Relaxed structures from a DFT study of Ru(EtCp)2 adsorbed on a free monolayer of MoS2

They can include metastable forms and reference structures, such as a clean host or a free molecule. Learned potentials proposed many of the starting structures, and made any amorphous part.

A slab (C14H18Mo16RuS32), relaxed in r2SCAN+rVV10 with the first atom held:
81
Lattice="12.6927 0 0 -6.3464 10.9922 0 0 0 27" pbc="T T F"
S 1.587 0.916 5
S 4.757 0.916 4.999
S 7.931 0.917 4.995
S 11.106 0.917 4.995
S -0.002 3.664 4.998
S 3.173 3.663 5
S 6.344 3.665 5
S 9.518 3.666 4.998
S -1.588 6.411 5.001
S 1.586 6.411 4.997
S 4.759 6.411 4.999
S 7.933 6.412 5.001
S -3.175 9.159 5
S -0.003 9.159 4.996
S 3.173 9.159 4.994
S 6.347 9.159 4.998
Mo 1.586 10.076 6.549
Mo 0 1.833 6.553
Mo 3.172 1.832 6.556
Mo 6.345 1.832 6.553
Mo 9.518 1.832 6.55
Mo -1.588 4.579 6.556
Mo 1.586 4.578 6.553
Mo 4.758 4.58 6.556
Mo 7.932 4.58 6.555
Mo -3.174 7.328 6.557
Mo -0.001 7.327 6.554
Mo 3.172 7.328 6.552
Mo 6.345 7.327 6.555
Mo -4.761 10.076 6.555
Mo -1.589 10.076 6.554
Mo 4.76 10.076 6.55
S 1.584 0.916 8.112
S 4.76 0.915 8.111
S 7.931 0.914 8.105
S 11.105 0.918 8.103
S 0 3.663 8.11
S 3.171 3.664 8.112
S 6.345 3.663 8.111
S 9.517 3.661 8.11
S -1.586 6.412 8.113
S 1.587 6.408 8.107
S 4.757 6.414 8.112
S 7.932 6.411 8.112
S -3.175 9.161 8.112
S -0.001 9.161 8.104
S 3.173 9.162 8.104
S 6.346 9.159 8.108
H 1.623 8.233 10.318
H 4.783 10.121 10.324
H 9.356 1.211 10.693
H 0.6 10.76 10.744
H -1.381 9.198 10.848
H -1.062 2.285 10.861
H 10.347 3.465 11.161
H -1.863 10.871 11.161
C 1.628 8.258 11.396
C 4.744 10.145 11.402
C 10.821 2.557 11.543
C -1.274 10.034 11.543
C 9.811 1.414 11.668
C 0.199 10.419 11.704
H 2.759 6.401 11.938
H 5.88 8.304 11.986
C 10.448 0.165 12.185
C 1.021 9.275 12.202
H 8.994 1.711 12.334
C 2.227 7.286 12.253
C 5.328 9.183 12.282
H 6.636 0.27 12.395
H -1.424 2.787 12.512
H -1.702 9.725 12.499
Ru 3.168 9.226 12.594
C 1.992 7.694 13.602
C 1.249 8.915 13.569
C 5.053 9.597 13.622
C 4.301 10.81 13.561
H 10.289 0.386 14.407
H 0.911 9.475 14.429
H 2.317 7.171 14.488
H 5.36 9.083 14.52

A slab (C14H18Mo16RuS32), relaxed in r2SCAN+rVV10 with the first atom held:
81
Lattice="12.6927 0 0 -6.3464 10.9922 0 0 0 27" pbc="T T F"
S 1.587 0.916 5
S 4.758 0.917 5
S 7.933 0.917 4.999
S 11.107 0.917 5
S 0.002 3.666 5.001
S 3.172 3.666 5.003
S 6.345 3.667 4.998
S 9.521 3.664 4.997
S -1.584 6.414 4.998
S 1.588 6.413 5.003
S 4.758 6.414 5.001
S 7.933 6.415 4.996
S -3.172 9.164 5
S 0 9.162 5.001
S 3.173 9.161 5.002
S 6.346 9.162 5
Mo 0.001 1.834 6.555
Mo 3.173 1.833 6.557
Mo 6.345 1.835 6.553
Mo 9.52 1.834 6.555
Mo -1.586 4.582 6.554
Mo 1.587 4.582 6.559
Mo 4.76 4.583 6.557
Mo 7.934 4.581 6.551
Mo -3.171 7.33 6.552
Mo 0.001 7.33 6.556
Mo 3.173 7.33 6.559
Mo 6.345 7.33 6.554
Mo -4.76 10.077 6.557
Mo -1.586 10.078 6.557
Mo 1.587 10.077 6.555
Mo 4.76 10.077 6.556
S 1.586 0.917 8.112
S 4.761 0.919 8.113
S 7.928 0.917 8.105
S 11.111 0.916 8.108
S -0.002 3.665 8.113
S 3.174 3.666 8.114
S 6.348 3.667 8.109
S 9.519 3.668 8.109
S -1.586 6.415 8.109
S 1.586 6.414 8.115
S 4.761 6.414 8.114
S 7.934 6.415 8.101
S -3.173 9.16 8.112
S 0 9.162 8.113
S 3.173 9.164 8.114
S 6.346 9.16 8.112
H 9.472 1.757 10.196
H 9.211 5.563 10.45
H 6.929 2.465 10.835
H 6.951 6.526 10.89
H -0.867 5.158 10.975
H 0.562 10.953 10.991
H 6.808 4.776 11.069
C 9.56 1.756 11.269
H 5.339 0.64 11.441
C -3.043 5.456 11.43
H 11.756 1.467 11.6
C 6.661 5.731 11.579
C 6.39 0.578 11.729
C -1.657 5.242 11.707
C 7.023 1.969 11.807
H 5.595 5.846 11.786
C 10.767 1.601 12.013
C 8.468 1.905 12.182
H 6.479 2.588 12.527
Ru 9.893 3.546 12.475
H 6.452 0.065 12.691
C 8.937 5.512 12.669
C 7.478 5.795 12.863
C -1.502 5.168 13.124
H 7.371 6.793 13.307
C 10.43 1.653 13.4
C 9.016 1.838 13.503
H 7.075 5.094 13.601
H -0.575 5.015 13.655
C -2.793 5.329 13.715
H 11.121 1.567 14.225
H 8.451 1.912 14.421
H -3.012 5.325 14.773
